Calculations on K2ScH5 [P4/mmm] with HSE yield a heat of formation of -0.32 eV per atom. With GGA-PBEsol, we obtain for VMnGaC [P-3m1] a heat of formation of -0.40 eV per atom.